Within LAK with a full core hole on r2SCAN geometries, an O atom (neighbours Ga at 1.86 Å (which has 5 O), In at 2.15 Å (6 O), In at 2.15 Å (6 O), In at 2.27 Å (6 O)) in amorphous In-Ga oxide (In:Ga = 3:1) (defect-free, quenched sample 6, 1 eV broadening, energy scale calibrated to ZnO's measured peak) (remark: such values missed their lab check; a learned potential made the glass) is found to have an onset of the O K-edge absorption (where the cross-section reaches 0.25 Mb) of 532.17 eV, a centroid of the O K-edge absorption (over 528 to 548 eV) of 538.88 eV, a peak energy of the O K-edge absorption (1st of 3 peaks) of 534.2 eV, a peak energy of the O K-edge absorption (2nd of 3 peaks) of 540.5 eV and a peak energy of the O K-edge absorption (3rd of 3 peaks) of 542.5 eV. An In atom (bonded to 5 O; 3.75 Å from the defect) at an O vacancy with one H 3.6 Å away (charge -1; as H on metal; the missing O was bonded to 1 In, 2 Ga and 1 Zn; the metals nearest to the vacant site are Ga at 1.3 Å, In at 1.7 Å, Zn at 2.7 Å, Ga at 3.1 Å and Zn at 3.3 Å) in amorphous mixed oxide of indium, gallium and zinc in the atomic proportions 2:1:3 was studied in r²SCAN (remark: not checked against measurements; a learned potential made the glass; metals trap two of the electrons, and in HSE06 such forms are almost never as stable as charge +1; without the cell's charged background, about 0.2 eV higher per unit of positive charge; with the core hole its sign may differ), where its initial-state In 1s binding-energy shift (relative to its element's mean in the defect-free film) equals -0.08 eV and its initial-state In 1s binding-energy shift (relative to the same atom without the defect) equals -0.39 eV. Within HSE06, a chlorine dopant on a nitrogen site in AlN (spin-polarized, total moment 1 μB at charge state +1 and 0 μB at charge state 0, not the lowest-energy structure but a metastable one at charge state 0) (remark: such values missed their lab check) is found to have an emission width at 0 K (hole capture at charge 0) of 0.68 eV. Within rev-vdW-DF2, SiH<sub>2</sub>Cl<sub>2</sub>* → SiHCl<sub>2</sub>* + H* on the Si-terminated tetragonal WSi<sub>2</sub>(112) surface with 4.8 CH<sub>3</sub>/nm² preadsorbed (simulation cell of 1.24 nm² in the surface plane) (remark: not checked against measurements; the surface itself rearranges; the layer rearranges into a higher form than its reference, and a lower one may exist) is found to have a reaction energy (each species adsorbed separately) of -0.31 eV. A rhodium dopant on a hafnium site in m-HfO<sub>2</sub> (charge +2, spin 3/2, about C1 symmetry, nucleus: Hf with 7 O at 2.02 to 2.27 Å, 3.88 Å from the atom with the most spin) was studied in r2SCAN on HSE06 geometries (remark: hardly checked against measurements for such a metal; a lower, rearranged state exists; the isotropic part lacks core polarization), where its isotropic ¹⁷⁷Hf hyperfine coupling a equals -5.24 MHz and its axial ¹⁷⁷Hf hyperfine coupling b (A∥ = a + 2b) equals -0.18 MHz. Sc on Zr's site in HfZrO4 (Cmmm) was studied in r²SCAN, where its Bader charge of the Sc atom (defect charge +1) equals 2.11 e and its Bader charge of the Sc atom (defect charge -1) equals 2.15 e. Within r²SCAN, substitutionally Ce-doped MgZnO<sub>2</sub> (Pmc21, 12.5% of Mg sites, 2.6×10²¹ cm⁻³) (ordered alloy, neutral dopants in a periodic supercell, undoped r2SCAN lattice parameters, without SOC) (remark: not checked against measurements; one dopant per cell can't show mixed charge states) is found to have a number of free electrons per dopant of 1. the ZrF4·(CH3)2NNH2 adduct preceding gas-phase protolysis to Zr(CH3N(CH3)NH)F3 and HF (spin multiplicity 1) was studied in ωB97X-D3(BJ), where its H-F distance (bond that the reaction forms) equals 2.63 Å and its H-F Mayer bond order (bond that the reaction forms) equals 0.00. Within r2SCAN on HSE06 geometries, a chromium dopant on a silicon site in Si<sub>2</sub>N<sub>2</sub>O (No. 36) (charge -1, spin 3/2, about C1 symmetry, nucleus: Si with 1 O at 1.62 Å and 3 N at 1.66 to 1.74 Å, 3.02 Å from the atom with the most spin) is found to have a net spin on the atom (in its Voronoi cell) of 0.013 electrons. the addition of one C<sub>2</sub>H<sub>4</sub>NO<sub>2</sub>⁻ ligand to [Ru(C<sub>2</sub>H<sub>4</sub>NO<sub>2</sub>)<sub>2</sub>(H<sub>2</sub>O)<sub>2</sub>]⁺ in water to form neutral [Ru(C<sub>2</sub>H<sub>4</sub>NO<sub>2</sub>)<sub>3</sub>] with loss of 2 H<sub>2</sub>O (ligand, in any protonation state: glycinate) was studied in PBE0-D3(BJ)/SMD//B3LYP-D4 with 12 explicit outer waters (remark: the same calculation in ωB97M-V/SMD missed its lab check; the method's mean absolute error on like measurements is 3.3 log units), where its log10 of the binding constant at 25 °C equals 9.2. Within ωB97M-V//ωB97X-D3(BJ), the protolytic ligand substitution of ZrF<sub>4</sub>(g) with HN(CH<sub>3</sub>)<sub>2</sub>(g) that produces Zr(N(CH<sub>3</sub>)<sub>2</sub>)F<sub>3</sub>(g) and releases HF(g) (remark: this method missed its lab check on transition metals' reaction enthalpies) is found to have a reaction enthalpy at 298 K of 102.1 kJ/mol, a Gibbs energy of reaction at 100 °C and 1 bar of 103.7 kJ/mol, a Gibbs energy of reaction at 200 °C and 1 bar of 104.5 kJ/mol, a Gibbs energy of reaction at 300 °C and 1 bar of 105.3 kJ/mol and a Gibbs energy of reaction at 400 °C and 1 bar of 106.0 kJ/mol. the gas-phase reaction Ru(C2H5)Cp(CO)2 + C6H5OH → Ru(OC6H5)Cp(CO)2 + C2H6 (second reactant: a molecular model of a phenolic hydroxyl; surface modeled: an oxidised carbon mask, or a resist) was studied in ωB97M-V//ωB97X-D3(BJ) (remark: not checked against measurements), where its transition-state enthalpy at 298 K (relative to the separated reactants, singlet path, step 2 of 2) equals 84.8 kJ/mol. Within ωB97X-D3(BJ), gaseous Ru(NH2)(hfac)(CO)2⁺ (doublet, cation of: amidodicarbonyl(hexafluoroacetylacetonato)ruthenium) is found to have a Ru-N distance of 1.929 Å, a shortest Ru-O distance (center to ligand) of 2.011 Å, a longest Ru-O distance (center to ligand) of 2.026 Å, a shortest Ru-C distance (center to ligand) of 1.862 Å, a longest Ru-C distance (center to ligand) of 1.941 Å and a C-Ru-C angle of 88 degrees. Within ωB97M-V/SMD//B3LYP-D4, aqueous F⁻/NH<sub>4</sub>⁺ cleavage of the Ge–Ge bond in GeH(GeH<sub>3</sub>)<sub>2</sub>–GeH<sub>3</sub>, a cluster model for germanium (1 M pre-complexed etchant, +3 explicit H2O, direct reaction, no adduct formed) (remark: this method missed its lab check) is found to have a Gibbs energy of the reactant complex relative to the separated reactants (25 °C) of 24.3 kJ/mol, a Gibbs energy of the intermediate relative to the separated reactants (with the bond broken and a new group on the center, 25 °C) of 144.3 kJ/mol, a Gibbs energy of the second transition state relative to the separated reactants (Ge-O forms and H transfer, 25 °C) of 158.4 kJ/mol and a Gibbs energy of the product complex relative to the separated reactants (25 °C) of 70.9 kJ/mol. The reaction La-O + H2 → La-H + H-O of one molecule with one La-O bond in vitreous La<sub>2</sub>Si<sub>2</sub>O<sub>7</sub> (at one 2.36 Å bond picked for a low transition state and for a low product, with the attacked La bonded to 7 O, and the leaving O to 3 La at angles of 109° and 110° to the bond, at the transition state) was studied in r2SCAN+rVV10 (remark: a learned potential made the glass; the attacked bond doesn't fully break), where its imaginary wavenumber with the rest of the glass held still equals 758 cm-1, its distance from the attacked La to the leaving O equals 2.54 Å, its distance from the attacked La to the molecule's attacking H equals 2.56 Å, its distance from the molecule's attacking H to the transferred H equals 0.99 Å and its distance from the leaving O to the transferred H equals 1.28 Å. A surface Ti atom (bonded to 6 O; 1.5 Å below the adsorbate-free surface's top heavy atom) beside reacted SiH2I2 (split into H2ISi (on O) and I (on Ti)) on hydroxylated anatase TiO2(001), with 4.7 terminal OH per nm² (coverage 0.78 per nm²) was studied in PBEsol ΔSCF on r2SCAN+rVV10 geometries (remark: its lab check passed, but had no case like this; the real surface's full reconstruction is left out; its calibration, in a metal, may not carry over; other products may be lower; less sure, as electrons probably drifted into a level that the hole pulls down; less sure for a transition metal in a compound), where its core-level Ti 2p3/2 binding energy (from the vacuum level of the adsorbate-free surface, calibrated to one measured line) equals 462.46 eV.